Task: estimate the DFT (r2SCAN) result for a (0 1 -1)-oriented surface of V13Re2 intermetallic (P-1).
Answer: surface energy 2.90 J/m²

Q: What does DFT (r2SCAN) give for the (013) surface of Au8SnS6 (Pna21)?
A: The surface energy is 0.26 J/m².

Task: estimate the DFT (r2SCAN) result for the (10-10) surface of Zr3O2 (R-3c).
Answer: surface energy 1.87 J/m²

Q: What does DFT (r2SCAN) give for a (1 1 0)-oriented pyrochlore Bi2Sn2O7 surface (Fd-3m) (remark: may be polar)?
A: The surface energy is 1.19 J/m².

Task: estimate the DFT (r2SCAN) result for a (1 0 2)-oriented surface of copper zinc gallium sulfide (CuZn2GaS4) (I-42m).
Answer: surface energy 0.59 J/m²

Q: What does DFT (r2SCAN) give for a (02-21)-oriented surface of indium telluride (In2Te) (P-3m1)?
A: The surface energy is 0.24 J/m².

Task: estimate the DFT (r2SCAN) result for a (1 3 0)-oriented surface of titanium oxide (Ti4O5) (I4/m).
Answer: surface energy 1.11 J/m²

Task: estimate the r²SCAN+rVV10 result for a (1 0 2)-oriented HgGa2GeAs4 surface (I-42m).
Answer: surface energy 0.72 J/m²

Task: estimate the DFT (r2SCAN) result for a (10-17)-oriented surface of Ta3MnFe8 intermetallic (R3m).
Answer: surface energy 2.84 J/m²

Task: estimate the r²SCAN+rVV10 result for a (1 1 0)-oriented surface of silver lead fluoride (Ag2PbF8) (C2/m) (remark: perhaps lowered by a distortion).
Answer: surface energy 0.57 J/m²

Q: What does DFT (r2SCAN) give for the (110) surface of Co2RuGa (Fm-3m)?
A: The surface energy is 2.10 J/m².

Task: estimate the DFT (r2SCAN) result for a (1 0 3)-oriented HfCuSiAs surface (P4/nmm).
Answer: surface energy 1.48 J/m²

Q: What does r²SCAN+rVV10 give for a (3 1 1)-oriented double perovskite Ba2SmSbO6 surface (remark: may be polar)?
A: The surface energy is 1.66 J/m².

Q: What does DFT (r2SCAN) give for the (201) surface of MgAg6Cd (Pmm2)?
A: The surface energy is 0.92 J/m².

Task: estimate the r²SCAN+rVV10 result for a (1 3 0)-oriented surface of protactinium chloride (PaCl5) (C2/c).
Answer: surface energy 0.10 J/m²

Q: What does DFT (r2SCAN) give for a (1 0 0)-oriented CuAlGeTe4 surface (I-4)?
A: The surface energy is 0.34 J/m².

Task: estimate the DFT (PBEsol) result for a (10-13)-oriented surface of Sc2CoCuSn2 intermetallic (P3m1) (non-spin-polarized).
Answer: surface energy 1.32 J/m²

Q: What does DFT (r2SCAN) give for a (10-17)-oriented ilmenite-type NaNbO3 surface (R-3)?
A: The surface energy is 0.56 J/m².

In experiments on CaF2 (Fm-3m), the surface energy is 0.45 J/m² (experimental).
Task: estimate the DFT (r2SCAN) result for a (0 1 1)-oriented cotunnite-type CaF2 surface.
Answer: surface energy 0.66 J/m²

Q: What does DFT (r2SCAN) give for a (10-11)-oriented surface of barium yttrium magnesium oxide (BaY6Mg2O12) (P-6) (remark: perhaps lowered by a distortion)?
A: The surface energy is 1.17 J/m².

Q: What does DFT (r2SCAN) give for a (21-31)-oriented surface of gadolinium iridium oxide (Gd6IrO12) (R-3)?
A: The surface energy is 1.03 J/m².

Task: estimate the r²SCAN+rVV10 result for the (201) surface of Bi3Te2Se2 (C2/m).
Answer: surface energy 0.34 J/m²

Q: What does DFT (r2SCAN) give for a (0 0 1)-oriented surface of lithium yttrium sulfide (Li5YS4) (Immm)?
A: The surface energy is 0.44 J/m².

Q: What does DFT (r2SCAN) give for the (311) surface of Fe7Ge (Fm-3m)?
A: The surface energy is 2.22 J/m².